{"formula": "CsIBr", "sg": "#8", "xc": "r2SCAN+D3(BJ)-ATM+SOC", "energy of mixing from CsBr2 and CsI2 in the C2/m structure [meV/atom]": -4.273}
{"formula": "Rh2NiGa3", "sg": "#123", "case": "Sn_Ga (14-fold site), 1 in 12", "xc": "DFT-HSE06", "density of states within about 0.4 eV of the Fermi level [states/eV per atom]": 0.307}
{"formula": "Ge2C", "sg": "I41/amd", "case": "(110) surface, 11.0 Å film", "xc": "r2SCAN+rVV10", "remark": "doubtful: it includes the strain energy of another functional's geometry", "surface energy [J/m2]": 1.52}
{"formula": "Sc3InAl4N8", "sg": "#6", "case": "O_N (site 3 of 8), 4.17% O", "xc": "DFT-PBEsol", "remark": "doubtful", "net spin moment of the cell [μB]": 0.333, "largest spin moment on one atom [μB]": 0.034}
{"formula": "Ga6PAs4Sb", "sg": "#8", "case": "neutral Vac_As (site 4 of 4), 36-atom cell, from the pure elements", "xc": "PET-OMat-S (machine-learned potential)", "defect formation energy [eV]": 2.68}
{"formula": "SnS", "sg": "#19", "xc": "DFT-HSE06", "lattice constant a [Å]": 5.993, "lattice constant b [Å]": 6.107, "lattice constant c [Å]": 11.58, "density [g/cm³]": 4.725, "mean distance to the nearest neighbour [Å]": 2.596, "shortest distance between two atoms [Å]": 2.592, "experiment": "SnS (orthorhombic, Pnma): density 5.08 g/cm³"}
{"formula": "Hg2SiTe4", "sg": "I-42m", "case": "(101) surface, 5.6 Å film", "xc": "HISS", "electron affinity [eV]": 3.52}
{"formula": "TiCo6Sn6", "sg": "P6/mmm", "case": "(10-11) surface, 12.0 Å film", "xc": "DFT-PBEsol", "work function [eV]": 4.57}
{"formula": "ZrTiCoGe", "sg": "#26", "xc": "PET-OMat-S (machine-learned potential)", "bulk modulus [GPa]": 136}
{"formula": "In6Te2Se3S", "sg": "#156", "case": "Sn_In (site 6 of 6), 1 in 18", "xc": "r2SCAN+D3(BJ)", "substitution energy [eV]": 1.30}
{"formula": "Ga3AlB4N8", "sg": "Cm", "case": "neutral Ga vacancy (site 1 of 2), 32-atom cell", "xc": "DFT-r2SCAN", "theoretical widest gap near the Fermi level [eV]": 0.903, "theoretical gap between filled and empty levels [eV]": 0.512}
{"formula": "Ir5Rh4", "sg": "#71", "case": "(001) slab, 5.7 Å film", "xc": "rev-vdW-DF2", "density of states within about 0.2 eV of the Fermi level [states/eV per atom]": 1.469}